With DFT-HSE06, we obtain for Mg2NiAl in P63/mmc a volume of 16.6 Å³ per atom.
With DFT-PBEsol, we obtain for monoclinic AgPtCu$_{2}$ in P2/c (4 + 4 superlattice) a volume of 13.8 Å³ per atom.